We ran HSE06 on the point defect N_i in rhombohedral yttrium oxide fluoride (space group R-3m, No. 166) (using elemental reference phases for the atomic chemical potentials) (remark: a lower state may be missing; the guest may have taken a host atom's site; not checked against measurements) and found that its formation energy (charge -3, Fermi level at VBM) is 15.96 eV.
We ran rev-vdW-DF2 on an ordered monolayer of the amine C4H11N (R-NH2 → RNH2*, R = butyl) on bare Co(0001) substrate (molecules packed at 5.44 per nm², 2 to a cell) (remark: not checked against measurements; uncertain by about 0.2 μB) and found that its coating-induced spin moment change of the ferromagnetic slab is -0.2 μB per molecule.
We ran HISS on the point defect Cu_Hf in hafnium zirconate (space group Pc, No. 7) (spin magnetic moments of 1 and 0 μB in charge states -2 and -3, respectively) (remark: the host also self-traps holes; such barriers missed their lab check, and real ones can be far lower) and found that its Marcus hole-capture barrier, q = -3 is 2.43 eV.
When an isolated pair of neutral N and Os atoms (lowest electronic state found, relative to the separate atoms) is calculated with scalar-relativistic Hartree-Fock (remark: not checked against measurements; lacks spin-orbit coupling, which matters here), the E_int at R = 1.4 Å is 2.127 eV and the E_int at R = 1.5 Å is 0.656 eV.
When Cl on the Al site at the Σ3 (111)[1-10] symmetric tilt grain boundary of CsCl-type RuAl (with 3.24 solute atoms per square nanometre) is calculated with LAK + Landauer transport (remark: the same calculation in r2SCAN missed its lab check on pure metals' clean boundaries; may not be converged; the boundary changed form in its last relaxation), the segregation-induced change in GB specific resistance is 0.1 fΩ m², the RA product is 1.63 fΩ m², the average electron reflection coefficient is 69.3 % and the G/A (Landauer) is 0.4256 ×10¹⁵ S/m².
When the gas-phase dissociation Zn(EtCp)⁻ (in loosely held pieces) → Zn + EtCp⁻ is calculated with ωB97M-V//ωB97X-D3(BJ) (remark: not checked against measurements), the D(0 K) is 0.70 eV.
We ran r2SCAN-D4//ωB97X-D3(BJ) on the gas-phase dissociative ionization e⁻ + AuMe → Au + CH3⁺ + 2 e⁻ (remark: not checked against measurements) and found that its E_th (thermochemical, 0 K) is 12.86 eV.
When tungsten telluride (space group Pmn2_1, No. 31) (crystal structure from r²SCAN, cell edges a, b, c in order of increasing length) is calculated with PBEsol + Boltzmann transport with a constant mean free path (remark: the same calculation in r2SCAN missed its lab check; without dispersion, so weakly bound layers or chains may lie too far apart; its Fermi surface is small, so slight doping could change this greatly; so anisotropic that a polycrystal's value can lie far from the mean), the low-field Hall coefficient R_0 for H ∥ a at T = 295 K is -1.79 ×10⁻¹⁰ m³/C, the normal Hall coefficient at 295 K (low field along b, negative for n-type conduction) is -96.0 ×10⁻¹⁰ m³/C, the low-field ordinary Hall coefficient R_H at 295 K for B ∥ c is -46.1 ×10⁻¹⁰ m³/C and the orientationally averaged weak-field ordinary Hall coefficient at 295 K is -47.9 ×10⁻¹⁰ m³/C.
When Al-O bond breaking by H2O in the water-solvated Al(OH)2(H2O)-OAl(OH)2(H2O) cluster model of Al2O3 (3 extra explicit H2O, pure water, hydrolysis reaction) is calculated with ωB97M-V/SMD//B3LYP-D4 (remark: this method missed its lab check; includes the metal's uptake of water; the metal may hold too few waters; forms with a further bridge, which can be much lower, were left out), the electronic complexation energy (reactant complex minus separated reactants) is -86.2 kJ/mol, the ZPE-uncorrected electronic energy of the Al–O scission saddle point relative to the separated-reactant limit is -40.0 kJ/mol and the electronic energy of the product complex relative to the isolated reactants is -59.4 kJ/mol.
We ran r2SCAN+rVV10 on SiH3(NiPr2) on θ-TaN(0001) carrying a complete NH overlayer in the lattice sites of the next N layer (undissociated, 1.12 molecules/nm²) (remark: an idealized termination) and found that its adsorbate net charge from Bader analysis is -0.01 e and its work function shift upon adsorption is 0.48 eV.
We ran transition-state theory on optB88-vdW//r2SCAN+rVV10 on bis(ethylcyclopentadienyl)ruthenium adsorbed on a full inhibitor layer of pyrrole (bound by pyrrole → C4H4N* + ½ H2; 4.0 per nm²) on clean copper (111) surface (cell footprint 1.48 nm², gas pressure set to 10 Pa) (remark: not checked against measurements; with estimated vibrations) and found that its base-10 logarithm of the equilibrium fractional coverage of the intact adsorbate at 250 °C, without reactions is -3.2.
When Si-O cleavage by aqueous HF/HCl in a Si(OH)3-OSiH3 cluster representing SiO2 (with 3 extra water molecules treated explicitly, 1 mol L⁻¹ preassembled etchant, via an associative pathway) is calculated with DLPNO-CCSD(T)/CBS//B3LYP-D4 plus ωB97M-V/SMD solvation (remark: this method missed its lab check; in ωB97M-V/SMD it lies below a neighboring minimum, so is no barrier from that side), the G(TS3, Si-O breaking) − ΣG(isolated reactants) at 25 °C is 31.2 kJ/mol.
We ran r2SCAN+rVV10 on tetragonal (P42/nmc) HfO2 with Gd on 6.25% of the cation sites and Nb on 6.25% of the cation sites (stress-free, one quasi-random Hf28Gd2Nb2O64 cell) (remark: not checked against measurements; the tetragonal cell is distorted, and is tetragonal only on average) and found that its direction-averaged optical permittivity is 4.81.
We ran r2SCAN ΔSCF on r2SCAN+rVV10 geometries on a surface Ti atom (bonded to 2 H and 8 Si, and to Si of the adsorbate; 0.1 Å above the adsorbate-free surface's top heavy atom) beside reacted trisilylamine (split into H8NSi3 (on Si and Ti) and H (on Si and Ti)) on bare C54-TiSi2(001) (coverage 0.64 per nm²) (remark: its lab check passed, but had no case like this; the thin slab distorts; the surface is metastable, as it has a lower form; other products may be lower) and found that its Ti 2p3/2 BE shift from the substrate signal is 0.66 eV, its Ti 2p3/2 initial-state shift vs. the substrate line is 0.97 eV and its Ti 2p3/2 final-state shift vs. the substrate line is -0.31 eV.
We ran RPBE at r2SCAN's lattice on the Zr_Hf-H_i complex in monoclinic hafnium dioxide (charge +1, C1 symmetry, local vibrational mode: the highest of 2, mainly a stretch of O-H) and found that its harm. freq. is 3420 cm^-1.
We ran PBE0-D3(BJ)/SMD//B3LYP-D4 on Si–Ge bond cleavage in SiH(GeH3)(SiH3)-GeH3 (a cluster model of SiGe) by HF in aqueous solution (1 M etchant, 3 more waters treated explicitly, associative channel, distinct from the lowest-lying path found) (remark: this method missed its lab check; ωB97M-V's barriers for Ge and SiGe are far above those from measured etch rates) and found that its ΔG‡(25 °C, largest rise from reactants or any earlier minimum) is 111.3 kJ/mol.
We ran r2SCAN on magnesium-doped ZnO, hexagonal BN-like polymorph with planarity enforced, 16.7% cation-site doping (pinned to the wurtzite polymorph's (0001) surface mesh, biaxial in-plane strain of -1%, cation disorder from a single Zn40Mg8O48 SQS) (remark: not checked against measurements) and found that its lattice parameter a is 3.208 Å and its unit-cell edge c is 4.922 Å.
We ran r2SCAN + defect scattering theory on the point defect Zr_Ag in elemental silver (space group Fm-3m, No. 225) and found that its residual resistivity per atomic percent in the dilute limit is 13.2 μΩ cm per at.%.
When the reaction Si-H* + BuSH → Si-SBu* + H2 (BuSH = butanethiol) on α-cristobalite SiO2(101) with a surface Si-H density of 4.9 nm⁻² (simulation cell cross-section 1.63 nm²) is calculated with rev-vdW-DF2//r2SCAN+rVV10 (remark: r2SCAN+rVV10 missed its lab check on barriers), the surface reaction barrier starting from the adsorbed state is 1.92 eV and the E_TS − E(separated reactants) is 1.54 eV.
We ran ωB97M-V/SMD//B3LYP-D4 with no outer waters on the aqueous species AuBr(H2O)3²⁺ (square planar, S = 0) and found that its WBI(Au–Br) is 0.69, its smallest Au–O(water) Wiberg bond index (WBI) is 0.24 and its max Wiberg BO for Au–aqua bonds is 0.39.
When the gas-phase dissociative electron attachment e⁻ + Sb(iPr)Cl2 → SbCl2 + iPr⁻ is calculated with B2GP-PLYP-D3(BJ)//ωB97X-D3(BJ) (remark: not checked against measurements), the E_th (thermochemical, 0 K) is 2.63 eV.
When the etch reaction ScF3(s) + 2 CO(g) → ScF3(CO)2(g) of bulk ScF3 (space group Pm-3m) is calculated with RPBE//r2SCAN+rVV10 (remark: only r2SCAN+rVV10 has a lab check's verdict), the overall reaction energy, normalized per atom removed is 1.74 eV.
We ran r2SCAN on a Zn atom (bonded to 3 O at 1.87 to 1.91 Å) in amorphous oxide of In and Zn in the atomic ratio 1:3 (defect-free quenched configuration #3) (remark: such values missed their lab check; a learned potential made the glass) and found that its QCC C_Q for Zn-67 is 51.0 MHz and its η_Q is 0.20.
We ran LAK on r2SCAN geometries on an O atom (bonded to 1 In, 2 Ga and 1 Zn; 3.44 Å from the defect) at an O vacancy holding one H (charge +1; as H on metal; the missing O was bonded to 3 In and 1 Ga; nearest metals In at 1.9 Å, In at 2.1 Å, Ga at 2.4 Å, In at 2.4 Å and Ga at 3.3 Å) in amorphous-phase InGaZnO4 (remark: such values missed their lab check; a learned potential made the glass; includes a lasting rearrangement of the glass) and found that its ¹⁷O quadrupole coupling C_Q (eQV_zz/h) is 2.67 MHz.
We ran ωB97M-V/SMD//B3LYP-D4 on Si–N hydrolysis of SiH3-NHSiH3 (H-rich nitride/polysilazane cluster model) in pure water (pure water, 3 explicit water molecules added, via the associative pathway) (remark: this method missed its lab check; ωB97M-V's Si-N barriers are far below those from measured etch rates) and found that its gas-phase electronic term ΔE‡_gas of the Gibbs energy of activation at 25 °C is 86.3 kJ/mol, its solvation part of ΔG_act (continuum model, T = 25 °C) is -25.5 kJ/mol, its ZPE part of the Gibbs barrier (25 °C) is -3.8 kJ/mol, its thermal enthalpy contribution to the Gibbs free energy of activation at 25 °C is -2.3 kJ/mol and its −TΔS‡ at 25 °C is 44.5 kJ/mol.
When a-InGaZnO (In:Ga:Zn = 1:2:1) with one O atom replaced by N (charge -1, as a nitride ion, with N bonded to Zn at 1.88 Å, Zn at 1.89 Å, Ga at 1.93 Å, Zn at 1.94 Å) is calculated with r2SCAN (remark: a learned potential made the glass), the harmonic wavenumber of the highest localised defect vibration (host immobilised) is 681 cm^-1 and the q_Bader of that N is -1.55 e.
When the (10-15) twin boundary in WC-type WC is calculated with r2SCAN (remark: not checked against measurements; a lower structure may exist), the grain boundary formation energy is 3.392 J/m2 and the grain-boundary free volume per unit area is 0.39 Å.
We ran ωB97M-V/SMD//B3LYP-D4 on H3O⁺-assisted Si–O bond scission by HF in the hafnium silicate cluster Si(OH)3-OHf(OH)3 in water (with 3 extra water molecules treated explicitly, 1 mol L⁻¹ preassembled etchant, via an associative pathway) (remark: this method missed its lab check; includes the metal's uptake of water; the metal may hold too few waters; forms with a further bridge, which can be much lower, were left out) and found that its G_rel of the reactant complex (RC) at 25 °C, with the infinitely separated reactants set to zero is -93.0 kJ/mol, its G(first intermediate, adduct) − G(separated reactants) at 25 °C is -67.7 kJ/mol, its Gibbs free energy change from the isolated reactants to the second transition state (involving 2 H transfers) at 25 °C is -33.7 kJ/mol, its ΔG(IM2) relative to isolated reactants (adduct, T = 25 °C) is -77.1 kJ/mol, its G(TS3, Si-O breaking) − ΣG(isolated reactants) at 25 °C is -53.3 kJ/mol and its Gibbs free energy of the product complex relative to the separated reactants at 25 °C is -79.0 kJ/mol.
We ran r2SCAN-D4//ωB97X-D3(BJ) on the gas-phase protolysis Ir(acac)(cod) + HI → Ir(cod)I + Hacac (Hacac: acetylacetone (enol), acac: acetylacetonate, cod: 1,5-cyclooctadiene) (remark: the same calculation in ωB97M-V missed its lab check on transition metals' reaction enthalpies) and found that its ΔH_r(T = 298 K) is 42.7 kJ/mol.
When the reaction Si-O + H2 → Si-H + H-O of one molecule with one Si-O bond in vitreous Si2N2O (for a single site chosen for its low-energy product, bond length 1.68 Å, the Si under attack bound to 3 O and 1 N and the departing O to 2 Si at 89° to that bond) is calculated with r2SCAN+rVV10 (remark: a learned potential made the glass; other bonds change too), the ZPE correction to the reaction energy (from the gas-phase molecule and pristine glass) is 0.27 eV.
When the point defect Fe_Si in diamond cubic elemental silicon (space group Fd-3m, No. 227) (lowest-energy configuration for each charge state) is calculated with r2SCAN, the lowest principal elastic dipole moment at charge +1 and E_F = E_v (positive sign: defect expands the lattice) is -2.1 eV, the elastic dipole tensor, middle principal component, q = +1, E_F at VBM, positive if the defect expands the lattice is -2.1 eV and the maximum principal elastic dipole, charge +1, E_F − E_VBM = 0 (positive for expansion) is 4.9 eV.
When the reaction Ru(dmpd)2 → C14H21Ru* + H* (by C-H scission; Ru(dmpd)2 = bis(2,4-dimethylpentadienyl)ruthenium) at a full inhibitor layer of acetylacetone (enol) (bound by Hacac → C5H7O2* + ½ H2; 2.5 per nm²) on clean ruthenium (0001) surface (simulation cell cross-section 1.57 nm²) is calculated with rev-vdW-DF2//r2SCAN+rVV10 (remark: not checked against measurements; the inhibitors move aside, over an unknown barrier), the energy of the adsorbed products relative to the separated reactants is 0.26 eV.